Formula  Space group  System  Theory  Remark  ΔE_f [eV]
CuScSrTe3  No. 11  V_Sr^0 defect, 24-atom cell, from the pure elements  SevenNet-0 (machine-learned potential)  -  3.42
CdTiTeO6  P312  neutral O vacancy, 27-atom cell, from the pure elements  DFT-PBEsol  -  2.43
Hg3CdTe4  No. 115  V_Hg^0 defect (site 2 of 2), 32-atom cell, from the pure elements  hybrid DFT (HSE06)  doubtful: it includes the strain energy of another functional's geometry  2.32
Ag2Al  Cm  neutral Ag vacancy (site 3 of 4), 36-atom cell, Al-rich  r2SCAN+D4  -  0.78
AlLaCa2N  No. 123  La_Ca^0 defect, 30-atom cell, from the pure elements  DFT (LDA)  doubtful: it includes the strain energy of another functional's geometry  -0.59
Sn2ZrHfS8  No. 12  Hf_i^0 defect, 24-atom cell, from the pure elements  hybrid DFT (HSE06)  doubtful: it includes the strain energy of another functional's geometry  -3.45
AuRu2Sc3  No. 123  Au_Ru^0 defect, 24-atom cell, from the pure elements  DFT (r2SCAN)  -  -0.25
Cu2Ru3TaTi4  No. 8  Ti_Ru^0 defect (next to 3 Ta and 5 Ti), 30-atom cell, from the pure elements  hybrid DFT (HSE06)  doubtful: it includes the strain energy of another functional's geometry  2.59